[DFT-HSE06] monoclinic ZrO2, complex formed by N incorporated on the O sublattice and La incorporated on the Zr sublattice, charge +1, spin 1/2, on the O site with 3 Zr at a mean 2.09 Å, about C1 symmetry, nucleus: Zr with 7 O at 2.06 to 2.33 Å, 3.22 Å from the atom with the most spin: ⁹¹Zr quadrupole coupling constant C_Q = -50.4 MHz, η_EFG = 0.19, Voronoi atomic spin population ρ = 0.007 electrons, integrated s spin density inside the atomic PAW sphere = 0.002 electrons, l = 1 component of the spin population in the atom's PAW sphere = 0.001 electrons, integrated d spin density inside the atomic PAW sphere = 0.003 electrons
[r2SCAN on HSE06 geometries] HfZrO4 (Pc, monoclinic), complex formed by W incorporated on the Hf sublattice and Si incorporated on the Hf sublattice, polar orthorhombic phase, Hf and Zr in alternate (001) planes, charge +1, spin 1/2, about C1 symmetry, nucleus: Zr with 7 O at 2.05 to 2.26 Å, 3.38 Å from the atom with the most spin (remark: not checked against measurements): ⁹¹Zr quadrupole coupling constant C_Q = -21.4 MHz